First-principles data

At the PBE+D3 level, Cu2SeBr [R3m, #160] shows a density of electronic states g(E) within roughly 0.4 eV on either side of the Fermi level of 0.544 states/eV per atom.
According to revPBE, ScTi3N4 [Pm-3m, #221] has a density of electronic states g(E) within roughly 0.4 eV on either side of the Fermi level of 0.397 states/eV per atom.
At the PBEsol level, cadmium substituting for gallium in D019 Fe3Ga (on 1 of 6 sublattice sites) shows a density of electronic states g(E) within roughly 0.4 eV on either side of the Fermi level of 0.777 states/eV per atom, a degree of spin polarisation around E_F of -13.99 %, a M_tot per cell of 39.12 μ_B and a highest spin magnetic moment among all atomic sites of 2.212 μ_B.
According to r²SCAN, Mn substituting for Ru in RuNiSi4 [P4/mmm] (1 in 4) has a density of electronic states g(E) within roughly 0.4 eV on either side of the Fermi level of 0.344 states/eV per atom, a degree of spin polarisation around E_F of -9.93 %, a M_tot per cell of 1.815 μ_B and a highest spin magnetic moment among all atomic sites of 1.895 μ_B.
At the PBE level, Mg substituting for Mn in Hf2Mn [Fd-3m] (1 in 8) shows a density of electronic states g(E) within roughly 0.4 eV on either side of the Fermi level of 0.960 states/eV per atom.
According to PBEsol, a neutral oxygen interstitial in HfZr2TiSi4 [Pm, #6] (32 atoms/cell) has a density of electronic states g(E) within roughly 0.4 eV on either side of the Fermi level of 0.377 states/eV per atom.
At the PBEsol level, Ti4Ta2NbMoC8 [Pm, #6] shows a density of electronic states g(E) within roughly 0.4 eV on either side of the Fermi level of 0.323 states/eV per atom and an energy of mixing ΔE_mix (reference states: Ti2TaNbC4 and Ti2TaMoC4, both in space group R3m) of -0.620 meV per atom.
According to PBEsol, SnSi2Ge [P3m1, #156] has a density of electronic states g(E) within roughly 0.4 eV on either side of the Fermi level of 0.086 states/eV per atom and an energy of mixing ΔE_mix (reference states: SnSi3 and SnGe3, both in space group P3m1) of 19.34 meV per atom.